rev-vdW-DF2 gives the reaction Rh(CH2CHCH2)(CO)2* → Rh(CH2CHCH)(CO)2* + H* on Si-terminated MnP-type RhSi(011) (axes b < a < c) precovered with 12.6 H per nm² (in-plane cell area 1.58 nm²) (remark: the layer rearranges into a higher form than its reference, and a lower one may exist) a C-H distance in the transition state (breaking bond) of 1.80 Å, a magnitude of the transition state's imaginary frequency (rigid slab) of 577 cm-1, a net Bader charge on the adsorbate in the transition state of -1.12 e and a zero-point correction to the forward barrier of -0.23 eV.

r2SCAN+rVV10 gives a top Hf atom (originally bonded to 6 F; already out on the surface, 6.3 Å from its lattice site) carrying 4 Cl (the surface has 4 F fewer) on m-HfO2(-111) fluorinated to 18.3 F per nm² (on a reconstructed surface, cell area 1.31 nm²) (remark: a state may be metastable; includes a rearrangement of the surface; the surface has many rebuilt forms, and lower ones may exist; the surface is metastable, as it has a lower form) a Bader charge of the Hf atom of 2.56 e, a total Bader charge of the ligands of -2.42 e, an outward displacement of the Hf atom of -0.23 Å, a length of the Hf atom's shortest bond to the surface of 2.14 Å and a number of the Hf atom's remaining bonds to the surface of 2.

r2SCAN on r2SCAN+rVV10 geometries predicts that one CO molecule in amorphous TiSi2O6 network (lowest-energy solute site in one amorphous cell, centred 2.62 Å from the nearest atom of the solute-free host, minimum solute–host separation r(C–Ti) = 2.60 Å) (remark: not checked against measurements; a learned potential made the glass; bonds of the glass change; counted from a lower form of the glass) has a solution energy (from the free gas, negative if bound) of -0.06 eV.

r2SCAN gives an O atom (bonded to 4 In; 3.49 Å from the defect) at interstitial H (charge +1; as a hydroxyl; nearest metals In at 2.6 Å, In at 2.6 Å, In at 2.8 Å, Ga at 2.8 Å and Ga at 3.0 Å) in indium gallium oxide (amorphous, 2 In per 1 Ga) (remark: such values missed their lab check; a learned potential made the glass; the sign means little, as η is near 1) a quadrupole coupling C_Q of ¹⁷O of -1.96 MHz and a field-gradient asymmetry η of 0.91.

r2SCAN+rVV10//rev-vdW-DF2 predicts that HCOOH* → COOH* + H* on Cp-precovered Ru(0001) (1.9 Cp/nm²) (in-plane cell area 1.59 nm²) (remark: the same calculation in rev-vdW-DF2 missed its lab check on clean surfaces' barriers; the clean surface's cell may differ in width; the top lies below the separated reactants or products) has an energy of the transition state less that on the clean surface, both relative to the gas of 0.03 eV.

PBEsol predicts that the band of the O-H stretch of weakly hydrogen-bonded OH bonded to Hf (2 modes per cell) at the reacting site after the step Mo(CO)6 → Mo(CO)5* + CO on hydroxylated m-HfO2(-111) (2.3 terminal OH and 2.3 μ-OH per nm²) (in-plane cell area of 1.3 nm²) (remark: the product may have lower forms) has a mean length of the stretching bonds of 0.973 Å.

HSE06-D3(BJ)//r2SCAN+rVV10 predicts that the ligand transfer F* + TiCl4 → Cl* + TiFCl3, which hands Cl to a top Ca atom (originally bonded to 7 F) on (111)-oriented CaF2 surface (surface area of 1.52 nm² per cell) (remark: r2SCAN+rVV10 missed its lab check on barriers; a higher saddle may lie on the way) has an activation barrier (from the adsorbed state) of 0.64 eV, a transition-state energy (relative to the separated reactants) of -0.66 eV and a reverse barrier (from the adsorbed products) of 1.03 eV.

rev-vdW-DF2 predicts that the band of the bend of CH bonded to two C and Ru (mixed with the wag of CH2 bonded to two C; the 3rd highest in wavenumber of 7 such; 2 modes per cell) at the reacting site after the step Ru(chd)(CO)3 → Ru(chd)(CO)2* + CO (chd = 1,3-cyclohexadiene) on (0001)-oriented β-Si3N4 with 6.0 NH2 and 6.0 NH surface species per nm² (in-plane cell area of 1.5 nm²) (remark: not checked against measurements; the product may have lower forms) has an infrared intensity (per cell, field normal to the surface) of 0.0 km/mol.

HSE06 ΔSCF on r2SCAN+rVV10 geometries gives a C atom (in C2H5; bonded to 2 H and C, and to Ga of the surface; one of 2 alike) of reacted AlEt3 (split into C2H5Al (on Ga and N) and 2 × C2H5 (on Ga)) on clean GaN(10-10) (θ = 1.01 nm⁻²) (remark: not checked against measurements; other products may be lower) a core-level C 1s binding-energy shift (relative to C bonded to 2 H, C and Al in gaseous AlEt3) of -0.83 eV.

PBEsol ΔSCF on HSE06 geometries gives an As atom (bonded to 1 As at 2.47 Å, 1 Ga at 2.51 Å and 2 In at 2.65 to 2.68 Å; bonded to the added As; 6.8 Å into the In0.5Ga0.5As from the interface) at As on Ga's site with added H (charge +1; 8.8 Å into the In0.5Ga0.5As from the interface) in a stack of Al2O3 on As-terminated In0.5Ga0.5As(001) (remark: atoms' shifts narrowly missed their lab check; one small model of the interface; the alloy is an ordered stand-in) a core-level As 3d binding-energy shift (relative to the same atom without the defect) of 0.51 eV, an initial-state part of the As 3d shift (relative to the same atom without the defect) of 0.59 eV and a final-state (screening) part of the As 3d shift (relative to the same atom without the defect) of -0.08 eV.

r2SCAN predicts that Cl on O's site next to La on Zr's site in monoclinic ZrO2 (P21/c) (in its lowest form at each charge) (remark: not checked against measurements) has a relaxation volume (charge 0) of 14.4 Å³, a slope of the formation energy with tensile biaxial strain in the (001) plane (charge 0) of -447 meV/% and a slope of the formation energy with tensile strain under uniaxial stress along [100] (charge 0) of -62 meV/%.

BEEF-vdW on rev-vdW-DF2 geometries gives an ordered monolayer of the thiol C12H26S (R-SH → RS* + ½ H2, R = dodecyl) on bare Co(0001) (remark: this kind of calculation missed its lab check) a packing density with the lowest energy per molecule (out of 3.81, 4.76 and 5.44) of 5.44 molecules/nm².

r2SCAN predicts that an O atom (bonded to 3 Ga; 3.81 Å from the defect) at an O vacancy holding one H (charge -1; as H on metal; the missing O was bonded to 3 Ga; nearest metals Ga at 1.6 Å, Ga at 2.1 Å, Ga at 2.2 Å, Zn at 3.2 Å and Ga at 3.6 Å) in gallium zinc oxide (amorphous, 5 Ga per 1 Zn) (remark: not checked against measurements; a learned potential made the glass; metals trap two of the electrons; without the cell's charged background, about 0.2 eV higher per unit of positive charge; with the core hole its sign may differ) has an initial-state O 1s binding-energy shift (relative to its element's mean in the defect-free film) of 0.22 eV and an initial-state O 1s binding-energy shift (relative to the same atom without the defect) of 0.34 eV.

B3LYP-D4/C-PCM gives the second transition state of Ti-O bond breaking during aqueous etching of TiO2 with HF (modeled by the Ti(OH)2F-OTi(OH)3 cluster) (3 further explicit waters, etchant at 1 mol/L, a path on which the metal first binds the new group; at this point: Ti-O breaks) a Ti-O distance (bond to the leaving group) of 2.886 Å and a magnitude of the imaginary frequency of 52 cm-1.

HSE06-D3(BJ)//r2SCAN+rVV10 predicts that the etch step F2(g) → F (on a further Si and a further Ge) + F (on a further Si), with the surface's Si-Ge parted (the first reaction of F2 near the Si-Ge dimer bond of (*GeF)(*Si)2SiF) on dimerized Si0.5Ge0.5(100)-(2×1) with all dimer atoms singly capped by fluorine (near the site: one Ge that starts bonded to F at 1.75, Si at 2.40, Si at 2.47 and Ge at 2.44 Å, 1.22 nm² cell) (remark: not checked against measurements; one random arrangement of the alloy) has an adsorption energy before reaction (negative if bound) of 0.02 eV and a reaction energy (from the separated reactants to the product) of -5.32 eV.

r2SCAN gives a Ga atom (bonded to 4 O; 2.46 Å from the defect) at an O vacancy holding two H (charge +2; as one H on metal and a hydroxyl; the missing O was bonded to 2 Ga and 1 Zn; nearest metals Ga at 1.9 Å, Ga at 1.9 Å, Ga at 2.9 Å, Zn at 3.0 Å and Zn at 3.3 Å) in gallium zinc oxide (amorphous, 1 Ga per 2 Zn) (remark: such values missed their lab check; a learned potential made the glass) a quadrupole coupling C_Q of ⁷¹Ga of -12.2 MHz and a field-gradient asymmetry η of 0.78.

a mean-field microkinetic model on rev-vdW-DF2 (worse than guessing on published processes) predicts that thermal ALD of NiSi on Ni/Si-terminated NiSi(010) (axes b < a < c) from NiCp(NO), then Si2Cl6, then H2 (doses: 10 Pa for 2 s then 100 Pa for 10 s then 100 Pa for 10 s, with 5 s purges) (remark: this model missed its lab check; growth from the precursor alone may be false; the model has no sink for the precursor's carbon, so any that stays limits growth; saturation is unsure, as dense layers rebuild the surface; no growth of NiSi, with solid Si3N4 favoured; that may be false, as this functional puts deposition too far uphill) has a net Ni growth per cycle (100 °C) of 0.00 atoms/nm² and a net Si growth per cycle (100 °C) of 0.00 atoms/nm².

r2SCAN-D4/SMD//B3LYP-D4 with 12 explicit outer waters gives the electrode reaction [Cu(C6H5O3)(H2O)4]⁺ + e⁻ ⇄ [Cu(C6H5O3)(H2O)2] + 2H2O (aqueous) (ligand, in any protonation state: maltolate) (remark: the method's mean absolute error on like measurements is 0.30 V) a standard reduction potential vs SHE of -0.15 V.

r2SCAN+rVV10 gives a bilayer of α-In2Se3-type In2Te3 (fourfold side down) on α-In2Se3-type In2Te3 (fourfold side up) in AcBbA BaAcB stacking (registry given bottom first, anions in caps) (remark: not checked against measurements) an interlayer spacing between the facing atomic planes of 3.421 Å, an interlayer shear mode of rigid layers of 9.9 cm-1 and an interlayer breathing mode of rigid layers of 18.2 cm-1.

optB86b-vdW on r2SCAN geometries gives vacancy-assisted magnesium migration in HfB2 (P6/mmm) (Hf sublattice, paired with V_Hf, rich limits at the elemental references or the onset of spontaneous vacancy formation, other compounds not considered) (remark: the same calculation in r2SCAN missed its lab check; may not be converged with the cell's size; diffusion in real samples may be far faster) an activation energy of diffusion with equilibrium vacancies (Hf-rich) of 10.78 eV and an activation energy of diffusion with equilibrium vacancies (B-rich) of 7.66 eV.

B3LYP-D4/C-PCM gives H2SO5-mediated oxidation of the SiGe model compound Ge(SiH3)3–H at the Ge–H bond in water (3 extra waters included explicitly, relative to the preassociated etchant at 1 M, single-step oxidation path) (remark: this method missed its lab check; B3LYP-D4 and ωB97M-V disagree, so the saddle may be misplaced; ωB97M-V's barriers for Ge and SiGe are far above those from measured etch rates) a Gibbs energy rise at 25 °C (between the two points that set ωB97M-V's barrier) of 86.7 kJ/mol.

r2SCAN on HSE06 geometries predicts that the sulfur–magnesium complex (S_O–Mg_Si) in low quartz (SiO2) (charge +1, spin 1/2, about C1 symmetry, nucleus: S with 1 O at 1.59 Å and 1 Si at 2.32 Å, part of the defect and with the most spin) (remark: this charge is never the stable one) has a quadrupole coupling eQVzz/h of ³³S of -36.8 MHz and a net spin on the atom (in its Voronoi cell) of 0.649 electrons.

r2SCAN predicts that F segregated at the Σ3 (112)[1-10] symmetric tilt grain boundary in fcc Al (Al substitutional site, 0.9 Å off the boundary plane, 1 solute/0.78 nm²) (remark: this method missed its lab check; the solute relaxes over 1 Å off that site) has a segregation energy from its most stable form, off the lattice sites beside an empty Al site, in bulk Al (negative if bound) of -0.53 eV.

rev-vdW-DF2//r2SCAN+rVV10 gives the reaction H2O(g) → O(surface) + H2(g) on Ge(110), with one H on each top Ge atom, after adsorbing 17.7 O per nm² (1.36 nm² cell) (remark: r2SCAN+rVV10 missed its lab check on metals; a rebuilt layer, which a real surface needn't reach) a mean reaction energy (from zero up to this coverage) of -0.20 eV.